Simulation summary

Task: estimate the r2SCAN result for the BiTi4N2S (11-20) surface (P-6m2) (8.0 Å film).
Answer: mean nearest-neighbour (NN) spacing 2.195 Å, slab thickness d between the centres of the outermost atoms 7.734 Å and minimum atomic pair distance r_min 1.963 Å

Q: What does r2SCAN give for the (101) surface of Hf5MnRh4 (P4/mmm) (9.4 Å film)?
A: The mean nearest-neighbour (NN) spacing is 2.638 Å, the slab thickness d between the centres of the outermost atoms is 8.561 Å and the minimum atomic pair distance r_min is 2.459 Å.

Task: estimate the HSE06 result for the (100) surface of Rb2CdCl2Br2 (I4/mmm) (10.4 Å film).
Answer: mean nearest-neighbour (NN) spacing 2.856 Å, slab thickness d between the centres of the outermost atoms 8.250 Å and minimum atomic pair distance r_min 2.582 Å

Q: What does r2SCAN give for the Ru2Y3Ge4 (010) surface (C2/m) (8.6 Å film)?
A: The mean nearest-neighbour (NN) spacing is 2.584 Å, the slab thickness d between the centres of the outermost atoms is 6.688 Å and the minimum atomic pair distance r_min is 2.344 Å.

Q: What does HSE06 give for the Zn3Hg2S4Se (100) surface (I-4m2) (7.9 Å film)?
A: The mean nearest-neighbour (NN) spacing is 2.358 Å, the slab thickness d between the centres of the outermost atoms is 6.398 Å and the minimum atomic pair distance r_min is 2.290 Å.

Task: estimate the r2SCAN result for the (110) surface of MnRhNiGa (F-43m) (4.2 Å film).
Answer: mean nearest-neighbour (NN) spacing 2.509 Å, slab thickness d between the centres of the outermost atoms 2.529 Å and minimum atomic pair distance r_min 2.495 Å

Task: estimate the r2SCAN result for a (100)-oriented surface of Cu2GeS3 (copper germanium sulfide) (Imm2) (5.6 Å film).
Answer: mean nearest-neighbour (NN) spacing 2.212 Å, slab thickness d between the centres of the outermost atoms 4.224 Å and minimum atomic pair distance r_min 2.164 Å

Task: estimate the r2SCAN result for the BiSc5 (100) surface (Cmmm) (4.5 Å film).
Answer: mean nearest-neighbour (NN) spacing 3.077 Å, slab thickness d between the centres of the outermost atoms 2.574 Å and minimum atomic pair distance r_min 3.033 Å

Q: What does PBEsol give for the GaFeMn2 (110) surface (Fm-3m) (4.1 Å film)?
A: The mean nearest-neighbour (NN) spacing is 2.442 Å, the slab thickness d between the centres of the outermost atoms is 2.223 Å and the minimum atomic pair distance r_min is 2.414 Å.

Q: What does r2SCAN give for the Ga3Ru2Ca (110) surface (Cmcm) (6.0 Å film)?
A: The mean nearest-neighbour (NN) spacing is 2.541 Å, the slab thickness d between the centres of the outermost atoms is 5.926 Å and the minimum atomic pair distance r_min is 2.440 Å.

Q: What does r2SCAN give for the (10-10) surface of Ti3Cu4Si2 (P-62m) (5.2 Å film)?
A: The mean nearest-neighbour (NN) spacing is 2.397 Å, the slab thickness d between the centres of the outermost atoms is 3.982 Å and the minimum atomic pair distance r_min is 2.339 Å.

Q: What does r2SCAN give for the Sn2Cu3Ni6Sb (10-10) surface (P-3m1) (7.2 Å film)?
A: The mean nearest-neighbour (NN) spacing is 2.470 Å, the slab thickness d between the centres of the outermost atoms is 5.734 Å and the minimum atomic pair distance r_min is 2.403 Å.

Task: estimate the r2SCAN result for the Ni2Pt2CoMn (001) surface (P2/m) (12.7 Å film).
Answer: mean nearest-neighbour (NN) spacing 2.565 Å, slab thickness d between the centres of the outermost atoms 10.63 Å and minimum atomic pair distance r_min 2.545 Å

Task: estimate the r2SCAN result for the (001) surface of Ba2Pb (Pnma) (21.2 Å film).
Answer: mean nearest-neighbour (NN) spacing 3.538 Å, slab thickness d between the centres of the outermost atoms 20.03 Å and minimum atomic pair distance r_min 3.394 Å

Q: What does r2SCAN give for the Ga4Mn2Y (101) surface (I4/mmm) (12.1 Å film)?
A: The mean nearest-neighbour (NN) spacing is 2.624 Å, the slab thickness d between the centres of the outermost atoms is 10.90 Å and the minimum atomic pair distance r_min is 2.456 Å.

Task: estimate the r2SCAN result for the (110) surface of CaZr4Zn5 (P4/mmm) (9.5 Å film).
Answer: mean nearest-neighbour (NN) spacing 2.834 Å, slab thickness d between the centres of the outermost atoms 8.167 Å and minimum atomic pair distance r_min 2.735 Å

Q: What does r2SCAN give for the CuCoLa2O6 (11-20) surface (R-3) (8.2 Å film) (remark: doubtful)?
A: The mean nearest-neighbour (NN) spacing is 1.962 Å, the slab thickness d between the centres of the outermost atoms is 7.522 Å and the minimum atomic pair distance r_min is 1.728 Å.

Task: estimate the PBEsol result for the SnPdS (010) surface (Pca21) (6.1 Å film).
Answer: mean nearest-neighbour (NN) spacing 2.397 Å, slab thickness d between the centres of the outermost atoms 3.943 Å and minimum atomic pair distance r_min 2.340 Å

Task: estimate the r2SCAN result for a (110)-oriented surface of La2Ti2O7 (lanthanum dititanate) (C2/m) (5.8 Å film).
Answer: mean nearest-neighbour (NN) spacing 1.904 Å, slab thickness d between the centres of the outermost atoms 4.562 Å and minimum atomic pair distance r_min 1.791 Å

Task: estimate the HSE06 result for the NaICl2 (10-10) surface (P63/mmc) (7.6 Å film).
Answer: mean nearest-neighbour (NN) spacing 2.608 Å, slab thickness d between the centres of the outermost atoms 6.370 Å and minimum atomic pair distance r_min 2.557 Å

Q: What does r2SCAN give for the body-centered cubic sodium (111) surface (14.5 Å film)?
A: The mean nearest-neighbour (NN) spacing is 3.584 Å, the slab thickness d between the centres of the outermost atoms is 13.23 Å and the minimum atomic pair distance r_min is 3.567 Å.

Task: estimate the r2SCAN result for the Ni2CoMo3Si3 (100) surface (Imm2) (3.7 Å film).
Answer: mean nearest-neighbour (NN) spacing 2.227 Å, slab thickness d between the centres of the outermost atoms 3.067 Å and minimum atomic pair distance r_min 2.072 Å

Task: estimate the HSE06 result for the WTi2CaO8 (100) surface (C2/m) (7.0 Å film).
Answer: mean nearest-neighbour (NN) spacing 1.823 Å, slab thickness d between the centres of the outermost atoms 6.385 Å and minimum atomic pair distance r_min 1.698 Å

Q: What does r2SCAN give for the RuTa8 (110) surface (I4/mmm) (13.8 Å film)?
A: The mean nearest-neighbour (NN) spacing is 2.771 Å, the slab thickness d between the centres of the outermost atoms is 11.47 Å and the minimum atomic pair distance r_min is 2.689 Å.

Task: estimate the PBEsol result for the Sn2Au3Sb2 (110) surface (C2/m) (12.1 Å film).
Answer: mean nearest-neighbour (NN) spacing 2.725 Å, slab thickness d between the centres of the outermost atoms 10.76 Å and minimum atomic pair distance r_min 2.658 Å

Task: estimate the r2SCAN result for the SnNiCuAg (010) surface (Ama2) (8.9 Å film).
Answer: mean nearest-neighbour (NN) spacing 2.559 Å, slab thickness d between the centres of the outermost atoms 7.534 Å and minimum atomic pair distance r_min 2.503 Å

Q: What does r2SCAN give for the (100) surface of SrCa2Cu9 (C2/m) (12.6 Å film)?
A: The mean nearest-neighbour (NN) spacing is 2.599 Å, the slab thickness d between the centres of the outermost atoms is 11.72 Å and the minimum atomic pair distance r_min is 2.451 Å.

Q: What does r2SCAN give for the Rh6Ta7 (10-11) surface (R-3m) (4.4 Å film)?
A: The mean nearest-neighbour (NN) spacing is 2.552 Å, the slab thickness d between the centres of the outermost atoms is 3.632 Å and the minimum atomic pair distance r_min is 2.511 Å.

Q: What does r2SCAN give for the InTi4SbN2 (11-20) surface (P-6m2) (4.7 Å film)?
A: The mean nearest-neighbour (NN) spacing is 2.207 Å, the slab thickness d between the centres of the outermost atoms is 4.253 Å and the minimum atomic pair distance r_min is 1.947 Å.

Q: What does r2SCAN give for a (001)-oriented surface of Al (aluminum) (P4132) (8.7 Å film)?
A: The mean nearest-neighbour (NN) spacing is 2.688 Å, the slab thickness d between the centres of the outermost atoms is 7.826 Å and the minimum atomic pair distance r_min is 2.592 Å.

Q: What does r2SCAN give for the Al5CoTaTi3 (110) surface (P4mm) (5.9 Å film)?
A: The mean nearest-neighbour (NN) spacing is 2.667 Å, the slab thickness d between the centres of the outermost atoms is 4.094 Å and the minimum atomic pair distance r_min is 2.388 Å.

Q: What does HSE06 give for the GaIn3PAs3 (010) surface (Cm) (10.5 Å film)?
A: The mean nearest-neighbour (NN) spacing is 2.503 Å, the slab thickness d between the centres of the outermost atoms is 9.140 Å and the minimum atomic pair distance r_min is 2.334 Å.